First-principles data

Compound  Case  Method  Remark  Result
reaction Ru(EtCp)* → Ru* + (EtCp)* on Ru(10-15)  -  optB88-vdW//rev-vdW-DF2  this method puts whole depositions too far uphill  reaction energy at infinite separation of the adsorbed species 0.40 eV
clean Mo(110)  reaction [C4H9O3P]H* + MoCl5 → [C4H9O3P]MoCl4* + HCl at a full inhibitor layer of butylphosphonic acid (bound by BuPO3H2 → PC4H10O3* + ½ H2; 5.9 per nm²), less one molecule per cell,, lateral cell area: 1.54 nm²  r²SCAN+rVV10  not checked against measurements; the reference layer relaxed to a lower form  reaction energy from the separated reactants to the separated products -0.25 eV